First-principles data

Calculations on an O atom (bonded to 4 In; 3.61 Å from the defect) at an O vacancy with one H 3.1 Å away (charge -1; as H on metal; the missing O was bonded to 4 In; the metals nearest to the vacant site are In at 1.7 Å, In at 1.9 Å, In at 2.2 Å, In at 3.1 Å and In at 3.7 Å) in amorphous In-Ga-Zn oxide (In:Ga:Zn = 10:1:1) with r²SCAN (remark: not checked against measurements; a learned potential made the glass; it may ionize in a larger cell; metals trap two of the electrons, and in HSE06 such forms are almost never as stable as charge +1; without the cell's charged background, about 0.2 eV higher per unit of positive charge; with the core hole its sign may differ) yield an initial-state O 1s core-level shift (CLS) from the mean O binding energy in the defect-free film of 0.02 eV and an initial-state ΔBE(O 1s) vs. the same atom without the defect of -0.11 eV.